DFT results

amorphous Ga-Zn-O with Ga:Zn = 2:1, Ga atom (bonded to 4 O; to 5 O without the defect; 2.47 Å from the defect) at an O vacancy holding one H (charge +1; as H on metal; the missing O was bonded to 2 Ga and 1 Zn; nearest metals Ga at 2.1 Å, Zn at 2.4 Å, Ga at 2.5 Å, Ga at 2.6 Å and Zn at 3.2 Å); DFT-r2SCAN (remark: not checked against measurements; a learned potential made the glass; without the cell's charged background, about 0.2 eV higher per unit of positive charge; with the core hole its sign may differ); initial-state Ga 1s binding-energy shift (relative to its element's mean in the defect-free film) 0.17 eV; initial-state Ga 1s binding-energy shift (relative to the same atom without the defect) 0.42 eV